{"formula": "ordered Mg0.2Zn0.8Rh(110)", "sg": "No. 123", "case": "film 4.2 angstroms in thickness", "xc": "HISS", "calculated band gap [eV]": 0.00}